1. interstitial H in amorphous InGaZnO4 of low density (4.75 g/cm³), 168-atom sample no. 6: r²SCAN (remark: a learned potential made the glass; not checked against measurements; the RPA puts such levels lower in energy) energy below the CB edge at which the formation energies of the most stable +1 site and the most stable -1 site cross (hydride only for charge -1) -0.67 eV, EC − ε(+1/-1) with each charge state at its lowest-energy site -0.36 eV